Calculations on GaSc<sub>3</sub>O in Pm-3m, #221 (spin-orbit: if heavy) with r2SCAN yield a logarithmic average phonon frequency ω<sub>log</sub> in r2SCAN, including any spin-orbit correction of 24.1 meV, a clean-limit λ<sub>L</sub> (r2SCAN, SOC-corrected where applicable) of 64 nm, a coherence length ξ of the defect-free superconductor from r2SCAN, with any correction for spin-orbit interaction of 1414 nm and a λ<sub>ep</sub>⟨(ħω)²⟩ in r²SCAN, including any correction for spin–orbit coupling of 319 meV². Calculations on Zr2Nb12N in P4mm (spin-orbit: if heavy) with r2SCAN yield a logarithmic average phonon frequency ω<sub>log</sub> in r2SCAN, including any spin-orbit correction of 12.1 meV, a clean-limit λ<sub>L</sub> (r2SCAN, SOC-corrected where applicable) of 52 nm, a coherence length ξ of the defect-free superconductor from r2SCAN, with any correction for spin-orbit interaction of 15 nm, a superconducting gap variation across the Fermi surface (r2SCAN, SOC-corrected where applicable) of 27 %, a λ<sub>ep</sub>⟨(ħω)²⟩ in r²SCAN, including any correction for spin–orbit coupling of 363 meV² and a thermodynamic critical field H<sub>c</sub> at 0 K of 304 mT.